First-principles data

When the etch step (*O)SiF3 + HF(g) + NH3(g) → *OH + NH3(g) + SiF4(g) (HF breaking the last Si-O back bond, with NH3 as the proton's relay; once the site has reacted with 1 HF) on a-SiO$_{2}$ with 4.1 OH/nm² (at a site where one Si atom starts bonded to F at 1.56, F at 1.57, F at 1.57, O at 1.59 Å, 1.45 nm² cell) is calculated with HSE06-D3(BJ)//r2SCAN+rVV10 (remark: not checked against measurements; a proton is already shared or passed in the adsorbed state; one patch of a glass that a learned potential made; one site of one small amorphous model; the surface is metastable, as it has a lower form), the co-adsorption energy of both molecules before reaction (negative if bound) is -1.60 eV.